DFT results

crystal  system  functional  remark  result
a-In-Ga-O (cation ratio In:Ga = 1:2)  nearest metal to an H on metal at interstitial H (charge -1)  HSE06 on r²SCAN geometries  such values missed their lab check; a learned potential made the glass; some sites include a lasting rearrangement of the glass; most sites probably have a lower form  arithmetic mean of the unsigned ⁷¹Ga quadrupole couplings C_Q (eQV_zz/h) at 22 such gallium sites 21.1 MHz; magnitude of the weakest ⁷¹Ga NMR quadrupolar coupling C_Q among 22 such Ga sites 10.3 MHz; absolute ⁷¹Ga C_Q (highest of 22 sites where that metal is Ga) 36.3 MHz; standard deviation (1σ) of the magnitude of the ⁷¹Ga quadrupolar coupling constant C_Q over 22 sites where that atom is Ga 8.2 MHz; mean ⁷¹Ga quadrupolar coupling strength C_Q (magnitude) over 8 sites bonded to 3 O and 1 H 25.6 MHz; mean ⁷¹Ga quadrupolar coupling strength C_Q (magnitude) over 12 sites bonded to 4 O and 1 H 16.5 MHz
amorphous In-Ga-Zn oxide (In:Ga:Zn = 1:1:4)  metal with a share of the trapped electrons at an O vacancy holding one H (charge -1; with two electrons trapped on metals)  LAK on r²SCAN geometries  such values missed their lab check; a learned potential made the glass; some sites may ionize in a larger cell; some sites include a lasting rearrangement of the glass; most sites are probably less stable than at charge +1  arithmetic mean of the unsigned ⁷¹Ga quadrupole couplings C_Q (eQV_zz/h) at 7 such gallium sites 23.3 MHz; magnitude of the weakest ⁷¹Ga NMR quadrupolar coupling C_Q among 7 such Ga sites 18.5 MHz; absolute ⁷¹Ga C_Q (highest of 7 sites where that metal is Ga) 30.9 MHz; standard deviation (1σ) of the magnitude of the ⁷¹Ga quadrupolar coupling constant C_Q over 7 sites where that atom is Ga 4.7 MHz
amorphous Ga2O3  metal with a share of the trapped electrons at an O vacancy (charge 0)  r2SCAN  such values missed their lab check; a learned potential made the glass; some sites include a lasting rearrangement of the glass  arithmetic mean of the unsigned ⁷¹Ga quadrupole couplings C_Q (eQV_zz/h) at 62 such gallium sites 22.0 MHz; magnitude of the weakest ⁷¹Ga NMR quadrupolar coupling C_Q among 62 such Ga sites 5.7 MHz; absolute ⁷¹Ga C_Q (highest of 62 sites where that metal is Ga) 35.5 MHz; standard deviation (1σ) of the magnitude of the ⁷¹Ga quadrupolar coupling constant C_Q over 62 sites where that atom is Ga 6.5 MHz; site-averaged size of the nuclear quadrupole coupling constant C_Q of ⁷¹Ga over 41 sites with 3 O neighbors 23.6 MHz; site-averaged size of the nuclear quadrupole coupling constant C_Q of ⁷¹Ga over 19 sites with 4 O neighbors 19.9 MHz
a-Ga-Zn-O (cation ratio Ga:Zn = 1:5)  nearest metal to an H on metal at an O vacancy holding one H (charge -1; with two electrons trapped on metals)  r2SCAN  such values missed their lab check; a learned potential made the glass; some sites may ionize in a larger cell; most sites are probably less stable than at charge +1  arithmetic mean of the unsigned ⁷¹Ga quadrupole couplings C_Q (eQV_zz/h) at 4 such gallium sites 15.2 MHz; magnitude of the weakest ⁷¹Ga NMR quadrupolar coupling C_Q among 4 such Ga sites 9.1 MHz; absolute ⁷¹Ga C_Q (highest of 4 sites where that metal is Ga) 22.4 MHz; standard deviation (1σ) of the magnitude of the ⁷¹Ga quadrupolar coupling constant C_Q over 4 sites where that atom is Ga 7.0 MHz
a-Ga-Zn-O (cation ratio Ga:Zn = 1:2)  nearest metal to an H on metal at an O vacancy holding two H (charge +2)  LAK on r²SCAN geometries  such values missed their lab check; a learned potential made the glass  arithmetic mean of the unsigned ⁷¹Ga quadrupole couplings C_Q (eQV_zz/h) at 4 such gallium sites 16.7 MHz; magnitude of the weakest ⁷¹Ga NMR quadrupolar coupling C_Q among 4 such Ga sites 11.7 MHz; absolute ⁷¹Ga C_Q (highest of 4 sites where that metal is Ga) 19.5 MHz; standard deviation (1σ) of the magnitude of the ⁷¹Ga quadrupolar coupling constant C_Q over 4 sites where that atom is Ga 3.5 MHz